compound, symmetry, functional, V/N [Å^3/atom]
monoclinic C15H13N3, #4, r2SCAN+rVV10, 9.4